DFT results

tetragonal MgCd2S2Te (No. 119) by PBEsol => heat of formation -0.77 eV per atom
rhombohedral ordered Cd0.25Zn0.75S0.75Se0.25 (No. 160) by SOGGA => heat of formation -0.67 eV per atom
orthorhombic Cu6Sc3InMg2 (No. 71) by optB88-vdW (remark: doubtful: it includes the strain energy of another functional's geometry) => heat of formation -0.28 eV per atom
monoclinic Ti5W (No. 12) by r²SCAN => heat of formation 0.04 eV per atom
triclinic AlPS2TeSe (No. 1), periodic 1/1 multilayer by r²SCAN => heat of formation -0.48 eV per atom
Ru2O2IBr3 (P1) by r2SCAN+rVV10 => heat of formation -0.80 eV per atom
tetragonal ordered AgIn0.5Ga0.5Se2 (No. 82) by LDA (remark: doubtful: it includes the strain energy of another functional's geometry) => heat of formation -0.35 eV per atom
hexagonal InZnTi4N2 (No. 187) by PET-MAD-S 1.6 (machine-learned potential) => heat of formation -1.21 eV per atom
monoclinic BiAgBaS3 (No. 11) by PBEsol+D3 (remark: doubtful: it includes the strain energy of another functional's geometry) => heat of formation -0.98 eV per atom
orthorhombic ordered Mg0.75Hg0.25S (No. 65) by TPSS => heat of formation -1.12 eV per atom
monoclinic BiLi2AsO6 (No. 5) by PBEsol => heat of formation -1.44 eV per atom
tetragonal CoRuCaAs2 (No. 119) by HSE06 (remark: doubtful: it relaxed to a cell whose proportions differ from the given one's by over 8%) => heat of formation -0.60 eV per atom
cubic GaRhV6 (No. 200) by HSE06 => heat of formation -0.34 eV per atom
trigonal Al2ZnAu2La (No. 164) by r²SCAN => heat of formation -0.61 eV per atom
tetragonal Ga4AuCuLa6 (No. 139) by r²SCAN => heat of formation -0.56 eV per atom
hexagonal PdYAs (No. 186) by HSE06 => heat of formation -1.43 eV per atom